DFT results

According to r²SCAN+rVV10, orthorhombic Sr3PtBi2 (Pnma) has a crystallographic density D_x of 7.39 g/cm^3, an E_compound − E_competing phases of 40 meV/atom, a cohesive energy per atom of 3.86 eV/atom and a D(E_F) of 0.03 per eV per atom.

According to r2SCAN, trigonal VBO4 (P3121) has a crystallographic density D_x of 2.94 g/cm^3, an E_compound − E_competing phases of 7 meV/atom and a cohesive energy per atom of 6.20 eV/atom.

According to r2SCAN, orthorhombic U3ZrN4 (Cmmm) has a crystallographic density D_x of 12.83 g/cm^3, an E_compound − E_competing phases of 9 meV/atom, a cohesive energy per atom of 6.80 eV/atom and a D(E_F) of 0.81 per eV per atom.

According to r2SCAN, monoclinic K9Al3H4F14 (P21/c) has a crystallographic density D_x of 2.53 g/cm^3, an E_compound − E_competing phases of 13 meV/atom and a cohesive energy per atom of 4.07 eV/atom.

At the r²SCANh level, trigonal CaAlSi2 (P-3m1) shows a crystallographic density D_x of 2.43 g/cm^3 and an E_compound − E_competing phases of 29 meV/atom.

According to r²SCAN+rVV10, monoclinic GeSi2O6 (C2/c) has a crystallographic density D_x of 3.11 g/cm^3, an E_compound − E_competing phases of 69 meV/atom and a cohesive energy per atom of 5.99 eV/atom.

At the r²SCAN+rVV10 level, Ba2P2S6 (P-1) shows a crystallographic density D_x of 3.50 g/cm^3, an E_compound − E_competing phases of 9 meV/atom and a cohesive energy per atom of 4.39 eV/atom.

At the r2SCAN level, trigonal Ni3Ru2Al6 (P-3m1) shows a crystallographic density D_x of 6.20 g/cm^3, an E_compound − E_competing phases of 32 meV/atom, a cohesive energy per atom of 5.08 eV/atom and a D(E_F) of 0.18 per eV per atom.

At the r2SCAN level, hexagonal Pa3HfCu2Au6 (P6/mmm) shows a crystallographic density D_x of 15.47 g/cm^3, an E_compound − E_competing phases of 81 meV/atom, a cohesive energy per atom of 4.90 eV/atom and a D(E_F) of 0.50 per eV per atom.

At the r2SCAN level, TcCu49Ge6 (Pm) shows a crystallographic density D_x of 9.10 g/cm^3, an E_compound − E_competing phases of 35 meV/atom, a cohesive energy per atom of 3.91 eV/atom and a D(E_F) of 0.30 per eV per atom.

According to r2SCAN, ZrOsP (P-62m) has a crystallographic density D_x of 11.27 g/cm^3, a cohesive energy per atom of 6.74 eV/atom and a D(E_F) of 0.67 per eV per atom.

At the r²SCAN+rVV10 level, orthorhombic CuAlBr4 (Pnma) shows a crystallographic density D_x of 4.06 g/cm^3, an E_compound − E_competing phases of 14 meV/atom and a cohesive energy per atom of 3.25 eV/atom.